{"formula": "monoclinic TiGeO4", "sg": "P21/c", "case": "H_i, at the allowed chemical potentials that minimize its formation energy", "xc": "r2SCAN with HSE06 band edges", "remark": "further charges may be stable", "E_form (EF at midgap) [eV]": -0.17}
{"formula": "orthorhombic ZnGeN2", "sg": "Pna21", "case": "Zn vacancy, in equilibrium with the phases into which the crystal would decompose", "xc": "r2SCAN with HSE06 band edges", "E_form (EF at midgap) [eV]": 4.73}
{"formula": "monoclinic Fe5O7", "sg": "C2/m", "case": "(10-1) surface, FeO-terminated, with FeO and O beneath", "xc": "r2SCAN", "work function Φ [eV]": 5.25}
{"formula": "ε-Cu3Sn", "sg": "Pmmn", "case": "dilute Ag solute", "xc": "r2SCAN", "remark": "it replaces Sn; with a chemical potential of 0.0 eV for the replaced atom", "enthalpy of solution from the pure element [eV]": 0.27}